{"compound": "Zn-decorated Σ3(111)/[1-10] coherent twin GB in fcc-Cu", "system": "replacing Cu, 1.51 solute atoms per nm²", "method": "r²SCAN", "remark": "the solute's site lies off the boundary plane", "shortest Zn-Cu distance [Å]": 2.54, "Bader charge of the Zn solute [e]": 0.24, "expansion normal to the boundary, relative to the clean one [Å]": 0.01}